When MgRuIn intermetallic (Amm2, no. 38) is calculated with r2SCAN, the DOS within ~0.2 eV of E_F is 0.380 states/eV per atom.

When PbWF6 (lead tungsten fluoride) (R-3, no. 148) is calculated with PBEsol, the DOS within ~0.2 eV of E_F is 1.772 states/eV per atom.

We ran SCAN on In2CO (R-3m, no. 166) and found that its DOS within ~0.2 eV of E_F is 0.103 states/eV per atom.

We ran rev-vdW-DF2 on Zr2BN (Cmcm, no. 63) and found that its DOS within ~0.2 eV of E_F is 0.294 states/eV per atom.

When CaCuFeGe2 (calcium copper iron germanide) (I-4m2, no. 119) ((001) in-plane biaxial strain of -2.4%) is calculated with r2SCAN (remark: not the ground state), the DOS within ~0.2 eV of E_F is 0.512 states/eV per atom, the spin polarization near E_F is -31.06 % and the maximum spin magnetic moment on a single atom is 2.822 μB.

When Ti2Ta5 (I4/mmm) is calculated with r2SCAN, the DOS within ~0.2 eV of E_F is 1.588 states/eV per atom.

When Ir3Pt2Ag intermetallic (Cm, no. 8) is calculated with PBEsol, the DOS within ~0.2 eV of E_F is 1.157 states/eV per atom.

We ran PBEsol on Ti3MoN4 (titanium molybdenum nitride) (R-3m, no. 166) ((0001) in-plane biaxial strain of +3%) and found that its DOS within ~0.2 eV of E_F is 0.496 states/eV per atom, its elastic strain energy is 24.70 meV per atom and its average in-plane stress (σ_xx + σ_yy)/2 (tensile > 0) is 13.99 GPa.